First-principles data

## Li2GeSe3 [#38]
DD-r2SCANH with spin-orbit coupling results
excess of the least direct gap over the band gap by DD-r2SCANH: 0.08 eV

## ScAsO4 [#65]
DD-r2SCANH with spin-orbit coupling results
excess of the least direct gap over the band gap by DD-r2SCANH: 0.00 eV